Computed values

crystal, symmetry, system, functional, remark, formation energy [eV]
Hf2ZnC, P2_1/m, "neutral native Hf interstitial, vs. pure elements, 32 atoms/cell", r²SCAN, -, 2.5
CsZnAs, P63/mmc, "neutral F interstitial, 24-atom cell, from the pure elements", BEEF-vdW, doubtful: it includes the strain energy of another functional's geometry, -3.6
Mn3Ir4Ga, Pmmm, "neutral Ir vacancy (next to 4 Ga, 4 Ir and 4 Mn), vs. pure elements, 32 atoms/cell", GGA-PBEsol, doubtful, 1.8
Cd7HgS7Se, R3m, "neutral Se-on-S antisite (site 6 of 7), vs. pure elements, 48 atoms/cell", GGA-PBEsol, -, 0.2
TaNbCo4, P-6m2, "neutral Ta vacancy, vs. pure elements, 36 atoms/cell", MACE-MPA-0 (machine-learned potential), -, 2.7
Sc3Cu2Al7, C2/m, "neutral Al vacancy (6-fold site), vs. pure elements, 36 atoms/cell", GGA-PBEsol, -, 1.7
Ta5W4Pd, P4/mmm, "neutral Ta vacancy (next to 4 Pd, 6 Ta and 4 W), vs. pure elements, 40 atoms/cell", r2SCAN+SOC, doubtful: it includes the strain energy of another functional's geometry, 2.5
MgScPt, Pnma, "neutral Pt vacancy, 24-atom cell, from the pure elements", r2SCAN-L, doubtful: it includes the strain energy of another functional's geometry, 3.1
Hf5AlSn2, C2/c, "neutral Sn vacancy, 32-atom cell, from the pure elements", r²SCAN, -, 3.6
Mg4AuCu, I422, "neutral Mg-on-Cu antisite, vs. pure elements, 48 atoms/cell", r²SCAN, -, 0.6
Ba3Sr3As4P2, P-62m, "neutral As-on-P antisite, vs. pure elements, 36 atoms/cell", r²SCAN, -, -0.1
Sc2BiO, P4/nmm, "neutral native O interstitial, vs. pure elements, 32 atoms/cell", r²SCAN, -, -3.7
SrPd2Al, P6_3/mmc, "neutral Pd-on-Al antisite, vs. pure elements, 32 atoms/cell", HSE06, doubtful: it includes the strain energy of another functional's geometry, 1.0
YAg5, F-43m, "neutral Y vacancy, Ag-rich limit, 24-atom supercell", r²SCAN, -, 1.8
Ca2TiPd3Sb4, P-4m2, "neutral Ca-on-Sb antisite (site 3 of 3), vs. pure elements, 30 atoms/cell", r²SCAN, -, 3.5
V11Mo, Immm, "neutral vanadium vacancy (site 1 of 5), Mo-rich limit, 24-atom supercell", r²SCAN, -, 2.9
Ti2NbAl9, I4/mmm, "neutral Ti vacancy, vs. pure elements, 48 atoms/cell", HSE06, doubtful: it includes the strain energy of another functional's geometry, 2.7
Sn3Si3CGe5, Cm, "neutral Ge vacancy (site 2 of 5), vs. pure elements, 36 atoms/cell", HSE06, doubtful: it includes the strain energy of another functional's geometry, 3.6
Ti5Co, P6_3/mmc, "neutral Ti vacancy (12-fold site), Ti-rich limit, 36-atom supercell", HSE06, doubtful: it includes the strain energy of another functional's geometry, 1.7
Ti3Cu2O, P4_132, "neutral native O interstitial, vs. pure elements, 24 atoms/cell", HSE06, doubtful: it includes the strain energy of another functional's geometry, -3.2
Mg2GaAl3O8, R3m, "neutral Mg-on-Al antisite, 56-atom cell, from the pure elements", SevenNet-l3i5 (machine-learned potential), -, 2.8
InGa2AlAs4, Pm, "neutral In-on-Ga antisite (site 1 of 2), 32-atom cell, from the pure elements", r²SCAN, -, 0.2
Y6AlSb2, P-62m, "neutral C at an interstitial site, vs. pure elements, 27 atoms/cell", HSE06, doubtful: it includes the strain energy of another functional's geometry, -0.6
Rh3S8, R-3, "neutral S vacancy (3-fold site), Rh-rich limit, 33-atom supercell", r²SCAN, -, 1.0
SrMg6Au4, P-6m2, "neutral Mg-on-Au antisite (9-fold site), vs. pure elements, 33 atoms/cell", r2SCAN+SOC, doubtful: it includes the strain energy of another functional's geometry, 2.7
Hf2TiSnS8, P3m1, "neutral Sn-on-Hf antisite (site 2 of 2), vs. pure elements, 36 atoms/cell", LDA, doubtful: it includes the strain energy of another functional's geometry, 4.1
D019 TiAl3, -, "neutral He at an interstitial site, Al-rich limit, 48-atom supercell", r²SCAN, -, 3.4
ZrPtSe2Te2, P3m1, "neutral Se vacancy (site 3 of 4), 36-atom cell, from the pure elements", r²SCAN, doubtful: it includes the strain energy of another functional's geometry, 3.4
In3GaSe2S2, P3m1, "neutral Ga-on-Se antisite (site 2 of 4), 48-atom cell, from the pure elements", rVV10, -, 2.2
Hf3Cu6Ga5, C2/m, "neutral Ga vacancy (8-fold site), vs. pure elements, 28 atoms/cell", PET-MAD-S 1.6 (machine-learned potential), -, 2.3
BeZnTe2, P-4m2, "neutral Be vacancy, vs. pure elements, 32 atoms/cell", r2SCAN+D3(BJ), -, 2.3
Ni4AuGa3, P4/mmm, "neutral Ga vacancy (site 3 of 3), vs. pure elements, 32 atoms/cell", r2SCAN+rVV10, doubtful: it includes the strain energy of another functional's geometry, 1.7